Computed values

Crystal; Space group; System; Functional; Result
Br6Er3Tb; P2/m; -; r2SCAN+rVV10; energy of formation -1.71 eV/atom
Ca15O16Os; P4/mmm; -; r2SCAN meta-GGA; bulk modulus 124 GPa
Zr2As; I4/mmm; (110) surface; r2SCAN+rVV10; surface energy 1.71 J/m2
O6Sc2W; P2_1/c; -; r2SCAN meta-GGA; "density 6.06 g/cm³; energy above competing phases 43 meV/atom; cohesive energy 6.84 eV/atom"
(10-11)-oriented Ni3RhSe8 surface; R-3; slab: large; BEEF-vdW, on RPBE's structures; adsorption energy of S by BEEF-vdW 0.16 eV
TlLa3O5; R-3m; -; r2SCAN meta-GGA; energy of formation -3.17 eV/atom
LaSiTe3; R-3; -; r2SCAN meta-GGA; volume 37.9 Å³/atom
CsNb3O10Sr2; P4/mmm; -; r2SCAN meta-GGA; "density 5.17 g/cm³; energy above competing phases -13 meV/atom; cohesive energy 6.32 eV/atom"
RbSbTe2; I-4m2; -; r2SCAN+rVV10; net moment 0.00 μB/atom
ordered In0.25Al0.75N; Cm; -; HSE06 hybrid DFT; theoretical band gap 3.51 eV
Pt6SnTi; P4/mmm; -; r2SCAN meta-GGA; volume 15.7 Å³/atom
KLuO4Zr; P-42_1m; -; r2SCAN meta-GGA; energy of formation -3.32 eV/atom